compound & symmetry & case & measured & method & remark & result \\
\hline
intermetallic FeCo2Ni & P4mm & - & - & r2SCAN & - & magnetization M 1.8 μB per atom \\
intermetallic ScAuAgGa(110) surface & F-43m & 9.2 Å film & - & r2SCAN & - & workfunction 4.0 eV \\
Ca2PbBr6 & C2/m & sheet, 1 layer & - & r2SCAN+rVV10+SOC & - & ionization potential 7.3 eV \\
intermetallic Ca2LaCu & P4mm & - & - & r2SCAN & - & DOS near E_F (about ±0.2 eV) 1.192 states/eV per atom; mean Fermi speed 2.356 10⁵ m/s \\
Hf3N & P6322 & (11-20) surface, 5.5 Å film & - & optPBE-vdW & - & DOS near E_F (about ±0.2 eV) 0.976 states/eV per atom \\
Rh3Ni & Pmmm & (110) surface, 6.5 Å film & - & HSE06 & doubtful & workfunction 4.9 eV \\
intermetallic SrRh2Ga2(100) surface & I4/mmm & 8.6 Å film & - & PET-OMat-S (machine-learned potential) & - & specific surface energy 1.2 J/m^2 \\
Pd5AgSe & P4/mmm & Pt substituting for Pd (12-fold site), 1 in 20 & - & r2SCAN & - & length of lattice vector a 4.002 Å; length of lattice vector c 7.085 Å; ⟨d_NN⟩ (dopant site, 12-fold coordination) 2.827 Å; atomic volume change ΔΩ/Ω_0 0.072 % \\
Sc4AuSe3 (scandium gold selenide) & P2/c & neutral H_{i}, 32-atom cell, from the pure elements & - & r2SCAN+SOC & doubtful: it includes the strain energy of another functional's geometry & defect formation energy 0.1 eV \\
intermetallic NbRu2Cu & P4/mmm & Au_{Ru}, 1 in 16 & - & HSE06 & - & ΔE_sub -0.1 eV \\
intermetallic Sc4Ag2CuAl(11-20) surface & R-3m & 7.1 Å film & - & PBEsol & - & specific surface energy 1.4 J/m^2 \\
SiTe & Cmc21 & sheet, 3 layers & bulk SiTe (amorphous): optical gap 1.24 eV (mobility edge to mobility edge transition, pump-probe reflectivity) & rVV10 & - & computed E_g 0.2 eV \\